DFT results

Crystal; Case; Method; Remark; Reactive adsorption energy relative to the gas-phase molecule (negative = exothermic) [eV]
clean p(2×2) Si(100) with tilted (buckled) surface dimers and adsorbed BF3; coverage 0.85 per nm², reacted: split into BF2 (on Si) and F (on Si), 1 B-F bond opened; rev-vdW-DF2//r²SCAN+rVV10; "the same calculation in r2SCAN+rVV10 missed its lab check; other products may be lower"; -1.47
RuCp2 adsorbed on bare NiSi(010), in the setting Pnma, whose b is the shortest axis; coverage 0.89 per nm², reacted: 2 of its C on 1 Si, its Ru on 1 Si, rearranged, and in the adsorbate 1 Ru-C and 1 C-H bonds opened and 1 Ru-H bond formed; r²SCAN+rVV10; "not checked against measurements; the thin slab distorts; the surface is metastable, as it has a lower form; other products may be lower"; -1.81
SiH3(NMe2) adsorbed on Ge(100)-(2×1), with one OH and one H on each dimer, and every OH on the same side of the row; coverage 0.78 per nm², reacted: SiC2H10NO (with OH from the surface, on Ge); RPBE-D3//r²SCAN+rVV10; "not checked against measurements; other products may be lower"; -0.63
HCl adsorbate on the clean (0001) surface of titanium; coverage 0.84 per nm², reacted: split into Cl (on Ti) and H (on Ti), 1 Cl-H bond opened; RPBE; "the same calculation in r2SCAN+rVV10 missed its lab check; the slab's magnetism is unchecked"; -3.40